Computed values

1. rutile (titanium dioxide), W(Ti), 1/8 substitution: TPSS (remark: doubtful) net spin moment of the cell 0.293 μB, largest spin moment on one atom 0.098 μB
2. SiO2 [P1], neutral H interstitial, 24-atom cell: rVV10 net spin moment of the cell 1 μB, largest spin moment on one atom 0.378 μB
3. post-perovskite calcium iridate, Bᵢ⁰, calculated in a cell of 30 atoms: r2SCAN meta-GGA (remark: doubtful) net spin moment of the cell 1.039 μB
4. monoclinic MgZnGeO₄ [C2/m], N(O) (site 1 of 3), 12.5% N doping: GGA-PBE net spin moment of the cell 1 μB, largest spin moment on one atom 0.402 μB
5. NaSnSb [P63mc], Se substituting for Sb, 1 in 8: r2SCAN meta-GGA (remark: doubtful) net spin moment of the cell 0.111 μB, largest spin moment on one atom 0.012 μB
6. rhombohedral GaAlP₂ [R3m], Ga(P)⁰ (next to 3 Al and 1 Ga), calculated in a cell of 28 atoms: DFT-LDA (remark: doubtful: the moment doesn't fit the electron count, so bands are partly filled on this k-mesh) net spin moment of the cell 1.536 μB, largest spin moment on one atom 0.419 μB
7. rhombohedral Cd₂SnGeO₆ [R3], Bi(Ge), 1/4 substitution: DFT-LDA (remark: doubtful) net spin moment of the cell 0.481 μB, largest spin moment on one atom 0.078 μB
8. cubic Mg₃ZnO₄ [Pm3̄m], v(Mg)⁰, calculated in a cell of 32 atoms: LAK (remark: doubtful: the moment doesn't fit the electron count, so bands are partly filled on this k-mesh) net spin moment of the cell 0.890 μB, largest spin moment on one atom 0.058 μB
9. rhombohedral CuCrS₂ (copper chromium disulfide) [R3m], S(Cu)⁰, calculated in a cell of 28 atoms: GGA-PBEsol net spin moment of the cell 20 μB, largest spin moment on one atom 2.783 μB
10. Li2MnF4 [Cmmm], neutral F vacancy (4-fold site), 28-atom cell: GGA-PBE net spin moment of the cell 19 μB, largest spin moment on one atom 4.917 μB
11. MgO [Fm-3m], Au substituting for Mg, 6.25% Au: DFT-LDA net spin moment of the cell 1 μB, largest spin moment on one atom 0.459 μB
12. scheelite hafnium germanate, N(O), 1/16 substitution: GGA-PBEsol net spin moment of the cell 1 μB, largest spin moment on one atom 0.518 μB